Simulation summary

Ta5W4Cu (space group P4/mmm), (110) surface, 4.5 Å film | DFT (PBEsol) | density of electronic states g(E) within roughly 0.2 eV on either side of the Fermi level: 1.128 states/eV per atom
PtPdAgB(11-20) (space group R3m), 9.2 Å film | HSE06 hybrid DFT | density of electronic states g(E) within roughly 0.2 eV on either side of the Fermi level: 0.227 states/eV per atom
Sr<sub>3</sub>Au<sub>2</sub>Ga<sub>4</sub> (space group C2/m) | HSEsol | density of electronic states g(E) within roughly 0.2 eV on either side of the Fermi level: 0.420 states/eV per atom
Nb2Si (space group I4/mcm) | DFT-LDA | density of electronic states g(E) within roughly 0.2 eV on either side of the Fermi level: 0.702 states/eV per atom
Rh<sub>2</sub>CuAl(110) (space group Fm-3m), 10.4 Å film | TASK (remark: doubtful) | density of electronic states g(E) within roughly 0.2 eV on either side of the Fermi level: 0.763 states/eV per atom
MgPt<sub>2</sub>Si<sub>2</sub>(100) (space group C2/m), 9.9 Å film | r2SCAN meta-GGA | density of electronic states g(E) within roughly 0.2 eV on either side of the Fermi level: 0.259 states/eV per atom
Ta<sub>8</sub>Rh, (110) surface slab, about 14 Å thick, with Nb for the outermost Ta | DFT (PBEsol) | density of electronic states g(E) within roughly 0.2 eV on either side of the Fermi level: 0.932 states/eV per atom
NbV<sub>2</sub>Ga<sub>2</sub>, (001) surface slab, about 10 Å thick ({110} on the underlying tetragonal axes), with W for the outermost V | r2SCAN meta-GGA (remark: doubtful: the cells may be in different spin or electronic states, so their differences needn't come from the stated change) | density of electronic states g(E) within roughly 0.2 eV on either side of the Fermi level: 0.884 states/eV per atom
PdNiSb (space group F-43m), (110) surface, 10.4 Å film | HSE06 hybrid DFT | density of electronic states g(E) within roughly 0.2 eV on either side of the Fermi level: 0.455 states/eV per atom
NiAgZn<sub>4</sub>, (100) surface slab, about 13 Å thick ({001} on the underlying tetragonal axes) | HSE06 hybrid DFT | density of electronic states g(E) within roughly 0.2 eV on either side of the Fermi level: 0.200 states/eV per atom
TaMo (space group P4/nmm), (100) surface, 6.4 Å film | DFT (PBEsol) (remark: doubtful) | density of electronic states g(E) within roughly 0.2 eV on either side of the Fermi level: 1.132 states/eV per atom
YbPd<sub>2</sub>Si, (010) surface slab, about 10 Å thick, with Au for the outermost Pd | DFT (PBEsol) (remark: doubtful: the average over energy may be far from the value at the Fermi level itself, and can even change the other way) | density of electronic states g(E) within roughly 0.2 eV on either side of the Fermi level: 2.667 states/eV per atom
CaSc<sub>4</sub>Ni<sub>5</sub>(110) (space group P4/mmm), 9.0 Å film | DFT-LDA | density of electronic states g(E) within roughly 0.2 eV on either side of the Fermi level: 0.671 states/eV per atom
Fe<sub>5</sub>Pt<sub>5</sub>Pd<sub>2</sub>(100) (space group C2/m), 6.0 Å film | MS1 | density of electronic states g(E) within roughly 0.2 eV on either side of the Fermi level: 0.724 states/eV per atom | spin polarization ratio near the Fermi energy: -21.51 % | max. atomic spin moment m<sub>s</sub>: 3.247 μB
Nb<sub>4</sub>InTe<sub>4</sub>Se<sub>4</sub>(001) (space group F-43m), 16.5 Å film | BEEF-vdW | density of electronic states g(E) within roughly 0.2 eV on either side of the Fermi level: 0.525 states/eV per atom
Co<sub>5</sub>GaAl<sub>4</sub>(110) (space group P4/mmm), 8.0 Å film | r2SCAN meta-GGA | density of electronic states g(E) within roughly 0.2 eV on either side of the Fermi level: 0.605 states/eV per atom